{"formula": "Rb2CdNiF6", "sg": "Fm-3m", "case": "Fe_Ni defect, 1 out of 4", "xc": "r2SCAN", "remark": "not the ground state", "net spin magnetisation per cell [Bohr magnetons]": 10, "max. atomic spin moment ms [Bohr magnetons]": 3.674}
{"formula": "ZrSnSe2S2", "sg": "P-4", "case": "neutral V_Sn defect (next to 4 S), 24-atom supercell, referenced to the pure elements", "xc": "PET-OMAD-S (machine-learned potential)", "formation energy E_f [eV]": 2.80}